TaVNbWO8 in Imm2, (100) face, slab thickness = 10.0 Å by r2SCAN -> surface energy σ 1.3 J/m2